Task: estimate the rev-vdW-DF2//r²SCAN+rVV10 result for the etch step (*O)2SiF2 + CH2F2(g) → (*O)SiF3 + *OCH2F (CH2F2 breaking the Si-O back bond) on hydroxylated (0001) surface of α-quartz SiO2 with 9.7 geminal Si-OH groups per nm² (cell area 1.44 nm²) (remark: not checked against measurements).
Answer: ΔE_ads prior to reaction (< 0 when bound) -0.33 eV, energy change on forming the product from the separated reactants 1.47 eV and reaction energy ΔE at the best site identified (product minus isolated reactants) 0.55 eV

Task: estimate the RPBE result for a single Cu adatom on C2/m CuAl(100) with mixed Al/Cu termination (most stable ideal bulk termination, β = 125° cell setting) (remark: the same calculation in r2SCAN missed its lab check on pure metals' adatoms; a lower form of the defect may exist; this ideal face wouldn't be stable in equilibrium).
Answer: diffusion barrier E_m along [0-10] 0.18 eV and total activation energy of diffusion (E_form + E_mig) in the [0-10] direction, stoichiometric crystal at 300 °C 0.86 eV

Q: What does RPBE on rescaled PBEsol geometries give for the (40-43) surface of Ru (space group P63/mmc) (unreconstructed, terrace ending in a close pair of planes, vicinal to (10-11), lowest-energy edge termination in PBEsol, whose least coordinated atom is Ru with 8 neighbours) (remark: not checked against measurements)?
A: The surface energy is 2.73 J/m².

Q: What does scalar-relativistic r²SCAN give for an isolated pair of neutral N and Cd atoms (lowest electronic state found)?
A: The highest occupied one-electron energy level at an internuclear separation of 0.15 Å is -6.22 eV, the highest occupied one-electron energy level at an internuclear separation of 0.2 Å is -6.11 eV, the highest occupied one-electron energy level at an internuclear separation of 0.25 Å is -6.24 eV, the highest occupied one-electron energy level at an internuclear separation of 0.3 Å is -6.04 eV, the highest occupied one-electron energy level at an internuclear separation of 0.35 Å is -6.18 eV and the highest occupied one-electron energy level at an internuclear separation of 0.4 Å is -6.19 eV.

Task: estimate the HSE06-D3(BJ)//r²SCAN+rVV10 result for the etch step H2O2(g) → H2O (near the surface, with no covalent bond to it) + O (on its neighbour Si and a further Si), with the surface's Si-Si parted (the first reaction of H2O2 near the Si-Si back bond of (*Si)2(*SiH)SiH) on Si(100)-(2×1):H with one H on each dimer atom (1.18 nm² supercell) (remark: not checked against measurements).
Answer: ΔE_ads before reaction (negative if bound) -0.27 eV and energy of the product relative to the separated reactants -4.81 eV

Q: What does r²SCAN+rVV10 give for monoclinic Hf0.5Zr0.5O2 (P21/c) containing Mo substituents at 12.5% of cation sites, with charge neutrality kept by cation vacancies at 6.25% of cation sites (fully relaxed, single Zr14Hf12Mo4O64 SQS)?
A: The effective coordination number around O is 2.9 and the d_mean(O), bond length is 2.071 Å.

Task: estimate the r²SCAN+rVV10 result for one Kr atom in non-crystalline Si2N2O (guest in the most stable position of one cell, its centre 3.21 Å from the nearest atom of the empty glass, nearest guest–host pair Kr–O at 3.26 Å) (remark: not checked against measurements; a learned potential made the glass).
Answer: E_sol (vs. free gas, < 0 if bound) -0.32 eV and ZPE correction to the solution energy 0.01 eV

Task: estimate the binary-encounter-Bethe (BEB) theory on Hartree-Fock orbitals with an ωB97M-V threshold result for gaseous RhCl (name: rhodium monochloride) (remark: not checked against measurements; Hartree-Fock's electronic state may differ from DFT's).
Answer: electron-impact ionization rate constant (Maxwellian EEDF, T_e = 2 eV) 4e-16 m³/s, electron-impact ionization rate constant (Maxwellian EEDF, T_e = 3 eV) 2.9e-15 m³/s, electron-impact ionization rate constant (Maxwellian EEDF, T_e = 5 eV) 1.6e-14 m³/s and electron-impact ionization rate constant (Maxwellian EEDF, T_e = 10 eV) 7.5e-14 m³/s

Task: estimate the ωB97M-V/SMD//B3LYP-D4 result for the aqueous cleavage of the Si-O bond of Si(OH)3-OSi(OH)3 (a cluster model of SiO2) by water (helped by NH4⁺) (3 further explicit waters, etchant at 1 mol/L, associative path) (remark: this method missed its lab check).
Answer: E_elec(RC) rel. to isolated reactants -71.4 kJ/mol, electronic energy of the Si–O bond-forming first transition state with respect to the separated reactants -23.1 kJ/mol, electronic energy change from the separated reactants to the first intermediate (adduct) -30.5 kJ/mol, electronic energy of the second transition state (hydrogen transfer) with respect to the isolated reactants -0.5 kJ/mol, INT2 (adduct) electronic energy relative to infinitely separated reactants -1.3 kJ/mol and E_elec(TS3, H transfer) − ΣE_elec(isolated reactants) 7.4 kJ/mol

Task: estimate the r²SCAN+rVV10 result for Ce-doped polar orthorhombic ZrO2 (Pca2₁) with Ce on 6.25% of cation sites ((001) epitaxial film, +3% biaxial strain, alloy modeled by one Zr30Ce2O64 SQS).
Answer: volume per cation 35.87 Å^3, mean anion polar displacement (fluorite reference) 0.233 Å and average in-plane stress (positive = tensile, negative = compressive) 10.6 GPa

Task: estimate the scalar-relativistic r²SCAN result for the isolated neutral Pt–Bi diatomic system (for the lowest-energy unrestricted determinant found).
Answer: number of excess majority-spin electrons at a distance of 0.45 Å 1, number of excess majority-spin electrons at a distance of 0.5 Å 1, number of excess majority-spin electrons at a distance of 0.6 Å 3, number of excess majority-spin electrons at a distance of 0.7 Å 1, number of excess majority-spin electrons at a distance of 0.8 Å 1 and number of excess majority-spin electrons at a distance of 0.9 Å 1

Q: What does r²SCAN+rVV10 give for a gain peak (mostly the N-C stretch of CH3 bonded to N) in the infrared difference spectrum (after less before, reacting groups only, field normal to the surface, 20 cm-1 line width) of the step N-H* + Hf(NEtMe)4 → N-Hf(NEtMe)3* + HNEtMe on AlN(10-10), with one NH2 on each top Al and one H on each top N (0.9 nm² cell) (remark: noisy force constants; the product may have lower forms)?
A: The harmonic normal-mode frequency is 1048 cm^-1.

Q: What does r²SCAN molecular dynamics give for the N primary knock-on atom (PKA) in Si3N4 (β-Si3N4, PKA on a threefold axis and bonded to 3 Si, 182-atom supercell, 0 K, recoil away from one neighbor and ~3° off that bond axis, 58° from the direction to a bonded neighbor, 92° from the c axis, impact parameter 1.2 Å with the N atom 2.5 Å ahead, single trajectory, PKA energy 17.2 eV)?
A: The kinetic energy of the primary knock-on atom at 2.98 fs is 14.60 eV, the kinetic energy of the primary knock-on atom at 3.78 fs is 13.51 eV, the kinetic energy of the primary knock-on atom at 5.46 fs is 11.33 eV, the kinetic energy of the primary knock-on atom at 8.29 fs is 8.69 eV, the kinetic energy of the primary knock-on atom at 11.5 fs is 6.84 eV and the kinetic energy of the primary knock-on atom at 17.7 fs is 4.44 eV.

Task: estimate the ωB97M-V//PBE0-D3(BJ) result for the gas-phase reaction NbHF4 → NbF3 + HF (remark: not checked against measurements; the products need a change of spin).
Answer: ΔH‡ (298 K), one step 218.5 kJ/mol, one-step free-energy barrier, ΔG‡, at T = 298 K and p = 1 bar 215 kJ/mol, one-step free-energy barrier, ΔG‡, at T = 500 K and p = 1 bar 213 kJ/mol and one-step free-energy barrier, ΔG‡, at T = 700 K and p = 1 bar 212 kJ/mol

Task: estimate the ωB97X-D3(BJ) result for gaseous Ge2H6 (name: digermane).
Answer: zero-point energy 1.279 eV, ω_min (harmonic) 111 cm^-1 and highest ν_harm 2186 cm^-1

Task: estimate the optB88-vdW//rev-vdW-DF2 result for Co(tmeda)Cl2 adsorbed on Co(0001) (tmeda: tetramethylethylenediamine) (remark: the same calculation in rev-vdW-DF2 missed its lab check; a bond is so stretched that an adsorbate may be little more than its pieces; some starts fell apart, so it may be short-lived).
Answer: binding energy to the surface (negative if bound) -3.10 eV and formation energy w.r.t. Co(s) + CH4(g) + NH3(g) + HCl(g) + H2(g) 1.72 eV

Q: What does r²SCAN+rVV10//rev-vdW-DF2 give for solid Zr(C9H18NO)3(NMe2) (C9H18NO has SMILES CC(C)(C)N=C([O-])C(C)(C)C) (P21/c molecular crystal, primitive cell of 4 formula units, disorder represented by an ordered model) (remark: the same calculation in rev-vdW-DF2 missed its lab check on differences between like compounds)?
A: The magnitude of the static lattice energy (vibrations neglected) is 163.4 kJ/mol and the molar enthalpy of sublimation at T = 298 K, taken as the electronic sublimation energy minus 2RT is 158.4 kJ/mol.

Q: What does optB88-vdW//r²SCAN+rVV10 give for the reaction [C2H3O2]* + Mo(NMe2)4 → NMe2* + [C2H3O2]Mo(NMe2)3* (Mo(NMe2)4 = tetrakis(dimethylamido)molybdenum) at a full inhibitor layer of acetic acid (bound by AcOH → C2H3O2* + ½ H2; 7.4 per nm²) on clean (110) facet of W (surface cell area 1.48 nm²) (remark: not checked against measurements; from a constrained structure, not a true saddle)?
A: The transition-state level, with the zero of energy at the separated reactants is 7.52 eV and the energy barrier with respect to the adsorbed state is 8.24 eV.

Q: What does harmonic transition-state theory on RPBE//rev-vdW-DF2 give for the reaction CH3NH* → CH3N* + H* on Si-terminated tetragonal MoSi2(112)?
A: The log10 of the forward rate constant in s⁻¹ at 200 °C is -6.3, the log10 of the forward rate constant in s⁻¹ at 300 °C is -3.1, the log10 of the forward rate constant in s⁻¹ at 400 °C is -0.9 and the log10 of the site-normalized backward rate constant in s⁻¹ at unit coverages, 300 °C is -1.1.

Task: estimate the ωB97M-V//PBE0-D3(BJ) result for the gas-phase reaction Mo(NtBu)2H(NMe2) → Mo(NtBu)2 + HNMe2 (remark: not checked against measurements; the saddle lies below the separated products; the products need a change of spin).
Answer: ΔH‡ (298 K), one step 181.1 kJ/mol, one-step free-energy barrier, ΔG‡, at T = 298 K and p = 1 bar 179 kJ/mol, one-step free-energy barrier, ΔG‡, at T = 500 K and p = 1 bar 179 kJ/mol and one-step free-energy barrier, ΔG‡, at T = 700 K and p = 1 bar 179 kJ/mol

Q: What does rev-vdW-DF2 give for Se adatom on freestanding monolayer 1T-ZrSe2 (remark: depends on the cell's size; not checked against measurements)?
A: The ΔE_f (q = 0, solid Se reference) is 0.64 eV, the formation energy of the neutral defect under Zr-rich conditions is 2.59 eV and the formation energy of the neutral defect under Se-rich conditions is 0.64 eV.

Q: What does r²SCAN+rVV10 give for the H2O2 adsorption complex on Si0.5Ge0.5(100)-(2x1) at an hydrogen coverage of one atom per dimer atom (coverage 0.82 per nm², reacted: split into 2 × OH (on Si), 1 O-O bond opened) (remark: not checked against measurements; one random arrangement of the alloy; other products may be lower)?
A: The E_ads for reactive adsorption from the gas phase (negative if exothermic) is -5.35 eV.

Q: What does rev-vdW-DF2 give for star-C4 adsorbed on Al/Sc-terminated Al3Sc(111) (star-C4: three bare carbon atoms around a fourth)?
A: The Bader net charge Q_ads is -4.63 e, the change in work function due to adsorption of one adsorbate per 1.16 nm² is 0.35 eV and the highest harmonic wavenumber of the adsorbate is 1131 cm^-1.

Q: What does optB88-vdW//rev-vdW-DF2 give for the CN adlayer on the N-terminated ε-TaN(10-11) surface (supercell area of 1.12 nm²) (remark: not checked against measurements; lies above a mixture of thinner and denser layers in rev-vdW-DF2)?
A: The E_f/adsorbate (mean) at 8.9 per nm², gas references CH4, NH3 and H2 is 2.10 eV.